Zn₁₁SiSb₉As (P1, No. 1) by r2SCAN meta-GGA => ρ 6.22 g cm⁻³, formation energy ΔEcp relative to the most competing phases 49 meV per atom, cohesion energy 2.16 eV per atom